Computed values

Compound, Space group, Method, Result
orthorhombic Ag2RbKO4, Amm2, optPBE-vdW, VRH shear modulus G 13.40 GPa; Young's modulus (Voigt–Reuss–Hill average) 35.13 GPa; Γ-point frequency of the computational cell's topmost phonon branch 556.4 cm^-1; Poisson's ratio (Voigt–Reuss–Hill average) 0.311; polycrystalline longitudinal sound velocity 3.450 km/s; shear sound speed (polycrystalline) 1.807 km/s
MgMn2F6, R-3, PBEsol, VRH shear modulus G 13.77 GPa; Young's modulus (Voigt–Reuss–Hill average) 32.73 GPa; stiffness matrix element C11 39.00 GPa; stiffness matrix element C12 19.09 GPa; stiffness matrix element C13 -3.96 GPa; stiffness matrix element C33 57.22 GPa
monoclinic La4SiAs2Se, P2/m, PET-OMat-S (machine-learned potential), VRH shear modulus G 32.45 GPa; Young's modulus (Voigt–Reuss–Hill average) 82.85 GPa; Poisson's ratio (Voigt–Reuss–Hill average) 0.277
monoclinic SnPb2CaTe2S2, P2/m, PBEsol, VRH shear modulus G 27.23 GPa; Young's modulus (Voigt–Reuss–Hill average) 69.23 GPa; Γ-point frequency of the computational cell's topmost phonon branch 222.8 cm^-1; Poisson's ratio (Voigt–Reuss–Hill average) 0.271; polycrystalline longitudinal sound velocity 3.671 km/s; shear sound speed (polycrystalline) 2.058 km/s
rhombohedral SnPd2Sc2, R-3m, MACE-MPA-0 (machine-learned potential), VRH shear modulus G 21.58 GPa; Young's modulus (Voigt–Reuss–Hill average) 59.96 GPa; stiffness matrix element C11 149.5 GPa; stiffness matrix element C12 76.44 GPa; stiffness matrix element C13 48.99 GPa; stiffness matrix element C33 165.4 GPa
monoclinic Ga2In2S3Se, Cm, PET-MAD-S 1.6+D3(BJ) (machine-learned potential), VRH shear modulus G 18.80 GPa; Young's modulus (Voigt–Reuss–Hill average) 47.53 GPa; Poisson's ratio (Voigt–Reuss–Hill average) 0.264
monoclinic TlHg2CsTe2Se2, C2, PET-MAD-S 1.6+D3(BJ) (machine-learned potential), VRH shear modulus G 7.01 GPa; Young's modulus (Voigt–Reuss–Hill average) 18.03 GPa; Γ-point frequency of the computational cell's topmost phonon branch 235.2 cm^-1; formation energy referenced to the I222 phases of CsHg2TlTe4 and CsHg2TlSe4 7.424 meV/atom; Poisson's ratio (Voigt–Reuss–Hill average) 0.286; polycrystalline longitudinal sound velocity 1.919 km/s
MnCoGe, P-62m, MACE-MPA-0 (machine-learned potential), VRH shear modulus G 54.66 GPa; Young's modulus (Voigt–Reuss–Hill average) 145.4 GPa; stiffness matrix element C11 214.6 GPa; stiffness matrix element C12 99.74 GPa; stiffness matrix element C13 124.5 GPa; stiffness matrix element C33 161.3 GPa